First-principles data

| compound | space group | functional | bulk density of states at the Fermi level [states/(eV atom)] |
|---|---|---|---|
| zirconium disilicide | Cmcm, orthorhombic | PBEsol + non-self-consistent spin-orbit coupling on rescaled r2SCAN geometries | 0.218 |